- In2Ga2SeTe3 in Fmm2, orthorhombic: HSEsol computed band gap 0.00 eV
- ScAlN2 in P3m1, trigonal, +3.6% uniaxial strain along [11-20], other dimensions held: GGA-PBE lowest optical phonon at the zone centre (negative if imaginary) 204.6 cm⁻¹, mean electronic relative permittivity 5.939
- In2Sb2SeTe5 in Cm, monoclinic: PET-MAD-S 1.6 (machine-learned potential) (remark: doubtful: it includes the strain energy of another functional's geometry) energy of formation -0.21 eV per atom
- ScAlSi2O7 in C2: GGA-PBEsol volume 10.5 Å³ per atom
- TaNbO5 in I4mm, tetragonal: HSE06 computed band gap 2.65 eV
- Al5NP4 in R3m: GFN1-xTB (tight binding) shear modulus (Hill average) 35.01 GPa, Young's modulus (Hill average) 90.38 GPa, elastic constant C11 125.4 GPa, elastic constant C12 52.51 GPa, elastic constant C13 38.56 GPa, elastic constant C33 137.7 GPa
- high quartz (silicon(IV) oxide), +1% uniaxial strain along [11-20]: non-SCC DFTB (tight binding) energy relative to the unstrained cell 0.501 meV/atom, uniaxial stress, positive in tension 1.246 GPa
- Ni2Pd in P-3m1: SevenNet-l3i5 (machine-learned potential) (remark: without LO-TO splitting) top optical phonon 279 cm⁻¹
- InAl2As3 in P3m1, trigonal: GGA-PBE computed smallest direct gap 0.840 eV
- IrBi2 in P2_1/c, monoclinic: WC computed band gap 0.00 eV [lab value: band gap 0 eV (monoclinic, a metal, no gap)]
- Sn4ZnS5 in I4/mmm, tetragonal, at 1.5 GPa: r²SCAN+rVV10 change in volume -3.855 %
- Pt2GaSb in Pmn2_1, orthorhombic: GGA-PBEsol volume 17.7 Å³ per atom
- WVS4, two-dimensional crystal, -3% biaxial strain in its plane: GGA-PBE mean distance to the nearest neighbour 2.352 Å, height between the outermost atoms 3.114 Å, shortest distance from V to its first shell of neighbours 2.335 Å, longest distance from V to its first shell of neighbours 2.367 Å
- GaIn2SbAs2 in I-4m2, tetragonal: PBE+D4 lowest optical phonon at the zone centre (negative if imaginary) 34.26 cm⁻¹
- InGa3SeS3 in P3m1, trigonal: PET-OMAD-S+D3(BJ) (machine-learned potential) lowest optical phonon at the zone centre (negative if imaginary) 25.56 cm⁻¹
- zinc-blende indium monoarsenide in F-43m, cubic, +2.25% biaxial strain in the (110) plane: SevenNet-l3i5 (machine-learned potential) energy relative to the unstrained cell 8.091 meV/atom, mean in-plane stress, positive in tension 1.933 GPa